First-principles data

PBE run on AlNTi2 MAX phase, neutral aluminum vacancy defect, 32-atom cell finished: mean radial displacement of the defect's first coordination shell (positive outward) = -0.008 Å, maximum host-atom displacement = 0.049 Å